With PBEsol, we obtain for a neutral V_Si center in orthorhombic GeSiO₄ (Cmmm) (48-atom simulation cell) (remark: doubtful: the moment doesn't fit the electron count, so bands are partly filled on this k-mesh) a M_tot per cell of 3.324 μB and a maximum spin magnetic moment on a single atom of 0.393 μB.
With PBE, we obtain for Nb substituting for Zr in ZrO2 (P42/nmc) (1 in 8) a M_tot per cell of 1 μB and a maximum spin magnetic moment on a single atom of 0.751 μB.
Calculations on a Nb_Ti center (6-fold site) in monoclinic hafnium titanate (Cm) (25% Nb substitution) with PBEsol yield a M_tot per cell of 1 μB and a maximum spin magnetic moment on a single atom of 0.328 μB.
Calculations on a neutral Liᵢ center in rhombohedral SnSi₄C₅ (R3m) (30-atom simulation cell) with PBE (remark: doubtful: the moment doesn't fit the electron count, so bands are partly filled on this k-mesh) yield a M_tot per cell of 0.628 μB and a maximum spin magnetic moment on a single atom of 0.013 μB.
With r2SCAN+D3(BJ), we obtain for a P_S center in trigonal Zr₃S₂Se₄ (P-3m1) (1 out of 8) (remark: doubtful) a M_tot per cell of 0.333 μB and a maximum spin magnetic moment on a single atom of 0.053 μB.
With PBEsol, we obtain for an Al_Ge center (4-fold site) in rhombohedral Sn₃Ge₃N₈ (R-3m) (1 out of 6) (remark: doubtful) a M_tot per cell of 0.906 μB.
With LDA, we obtain for As substituting for Se in 2H-WSe2 (P63/mmc) (under -0.5% of biaxial strain in the (0001) plane, 1 in 16) (remark: doubtful) a M_tot per cell of 0.001 μB and a maximum spin magnetic moment on a single atom of 0.000 μB.
With PBE+U, we obtain for a neutral V_O center in trigonal nickel(II) metaphosphate (P-31m) (27-atom simulation cell) (remark: not the ground state) a M_tot per cell of 6 μB and a maximum spin magnetic moment on a single atom of 1.782 μB.
Calculations on a neutral Ti_Co center in cubic Ti-Nb-Co compound TiNbCo₄ (F-43m) (24-atom simulation cell) with PBE (remark: doubtful) yield a M_tot per cell of 0.427 μB and a maximum spin magnetic moment on a single atom of 0.045 μB.
With rSCAN, we obtain for Se substituting for F in KAuF4 (I4/mcm) (1 in 16) a M_tot per cell of 1 μB and a maximum spin magnetic moment on a single atom of 0.526 μB.
Calculations on a Cd_Al center in wurtzite aluminium nitride (1 out of 18) with r2SCAN yield a M_tot per cell of 1 μB and a maximum spin magnetic moment on a single atom of 0.142 μB.
Calculations on a Cl_O center in a sheet of magnesium titanium trioxide (1 out of 18) with WC yield a M_tot per cell of 1 μB and a maximum spin magnetic moment on a single atom of 0.338 μB.
Calculations on an As_Te center in tetragonal Ga₂S₂Te (I4₁md) (12.5% As substitution) with PBE yield a M_tot per cell of 1 μB and a maximum spin magnetic moment on a single atom of 0.352 μB.
Calculations on a neutral N vacancy (site 5 of 8) in GeSi2N4 (Pm) (28-atom cell) with LDA (remark: doubtful) yield a M_tot per cell of 0.240 μB and a maximum spin magnetic moment on a single atom of 0.086 μB.
Calculations on a Sb_Si center in trigonal SiH (P-3m1) (1 out of 18) with LDA (remark: doubtful: it relaxed to a cell whose proportions differ from the given one's by over 8%) yield a M_tot per cell of 0.000 μB and a maximum spin magnetic moment on a single atom of 0.000 μB.
Calculations on a Nb_Ti center in tetragonal GeTiO₄ (P-42₁m) (1 out of 4) with r2SCAN yield a M_tot per cell of 0.993 μB and a maximum spin magnetic moment on a single atom of 0.483 μB.
With PBE, we obtain for a Pb_Sc center in rhombohedral ScIn₂AlO₆ (scandium indium aluminum oxide) (R3) (1 out of 4) (remark: doubtful) a M_tot per cell of 0.924 μB.
Calculations on Bi substituting for Sn in ilmenite-type ZnSnO3 (R-3) (1 in 8) with LDA (remark: doubtful) yield a M_tot per cell of 0.926 μB.
With LDA, we obtain for Hf substituting for In in In2Al3P4As (Cm) (1 in 6) (remark: doubtful: the moment doesn't fit the electron count, so bands are partly filled on this k-mesh) a M_tot per cell of 0.594 μB and a maximum spin magnetic moment on a single atom of 0.273 μB.
Calculations on a Ba_Cs center in vacancy-ordered double perovskite cesium hexaiodozirconate (25% Ba substitution) with LDA yield a M_tot per cell of 1 μB and a maximum spin magnetic moment on a single atom of 0.299 μB.
With PBEsol, we obtain for a neutral V_W center in a sheet of tungsten(IV) telluride (36-atom simulation cell) a M_tot per cell of 2.005 μB and a maximum spin magnetic moment on a single atom of 0.090 μB.
With PBEsol, we obtain for Cd substituting for Al in GaAlO3 (P-1) (1 in 6) a M_tot per cell of 1 μB and a maximum spin magnetic moment on a single atom of 0.113 μB.
With PBE+D3, we obtain for a neutral V_P center (site 6 of 6) in trigonal InGaP₂ (indium gallium phosphide) (P3m1) (36-atom simulation cell) (remark: doubtful) a M_tot per cell of 0.334 μB and a maximum spin magnetic moment on a single atom of 0.024 μB.
With mBJ, we obtain for a neutral Si vacancy (6-fold site) in Ge3Si3N8 (R-3m) (28-atom cell) a M_tot per cell of 4 μB and a maximum spin magnetic moment on a single atom of 0.477 μB.
Calculations on In substituting for Mn in CdMnS2 (R3m) (25% In) with PBEsol yield a M_tot per cell of 14.03 μB and a maximum spin magnetic moment on a single atom of 4.031 μB.
Calculations on As substituting for S in NaInS2 (R-3m) (1 in 14) with PBE yield a M_tot per cell of 1 μB and a maximum spin magnetic moment on a single atom of 0.529 μB.
With HSE06, we obtain for Sb substituting for Se in WMoS3Se (R3m) (under -1.5% of biaxial strain in the (0001) plane (on the ordered crystal's own axes), 1 in 4) (remark: doubtful) a M_tot per cell of 0.000 μB and a maximum spin magnetic moment on a single atom of 0.000 μB.
Calculations on a Cd_Al center in monoclinic Li₃GaAl₂O₆ (lithium gallium aluminum oxide) (C2/m) (1 out of 6) with PBEsol yield a M_tot per cell of 1 μB and a maximum spin magnetic moment on a single atom of 0.119 μB.
Calculations on a Bi_Mg center in tetragonal Mg₄SiGe (P4/mmm) (1 out of 16) with PBE (remark: doubtful) yield a M_tot per cell of 0.136 μB and a maximum spin magnetic moment on a single atom of 0.003 μB.
With r2SCAN, we obtain for a neutral V_O center (5-fold site) in rhombohedral barium hypomanganate (R-3m) (26-atom simulation cell) a M_tot per cell of 10 μB.
With PBE+D3, we obtain for a neutral In vacancy (site 1 of 2) in In2GaAlO6 (R3) (40-atom cell) a M_tot per cell of 3 μB and a maximum spin magnetic moment on a single atom of 0.448 μB.
With PBE+D3(BJ), we obtain for a neutral V_Zn center in rhombohedral Mg₃Zn₂O₅ (magnesium zinc oxide) (R-3m) (40-atom simulation cell) a M_tot per cell of 1.906 μB and a maximum spin magnetic moment on a single atom of 0.175 μB.